According to DFT-PBEsol, diffusion of the interstitial F along the Σ5 (210)[001] symmetric tilt grain boundary in fluorite NiSi2 (remark: not checked against measurements; some host atoms leave their sites in the lowest form) has a migration barrier (along [001]) of 1.05 eV, a migration barrier (along [1-20]) of 1.05 eV, a migration barrier in the easiest direction minus the bulk's of -0.10 eV and a migration barrier in the easiest direction minus the bulk's, plus the segregation energy of -1.80 eV. At the PBEsol on r²SCAN geometries level, sodium interstitial migration in AlTi2N [P6_3/mmc] (remark: not checked against measurements) shows a migration barrier (within the (001) plane) of 0.23 eV, a upper bound on the migration barrier (in all three dimensions) of 6.59 eV and a solution energy at the highest saddle (against bulk Na) of 5.12 eV.